Simulation summary

clean Si(001)-2×1, reaction H2S(g) → SH* + H* (dissociative adsorption) at neighbouring atoms of two dimers in one row (bare Si and bare Si), 2.36 nm² cell by RPBE//r2SCAN+rVV10 (remark: not checked against measurements) → binding energy before reaction (negative if bound) -0.10 eV, reaction energy ΔE, separated reactants → product -1.72 eV
silanol-terminated SiO2(101) in the α-cristobalite structure, αOH = 4.9 OH/nm² (single silanols only), reaction O-H* + HfBr4 → O-HfBr3* + HBr (first ligand exchange), surface supercell of 1.63 nm² by r2SCAN+rVV10 (remark: not checked against measurements) → binding energy before reaction (negative if bound) -1.11 eV, reaction energy with both reactants and products at infinite separation -0.53 eV, reaction energy at the most stable site found, from separated reactants to separated products -0.63 eV, energy change from separated reactants to products still adsorbed on the surface -0.80 eV, energy required to desorb the gaseous product 0.26 eV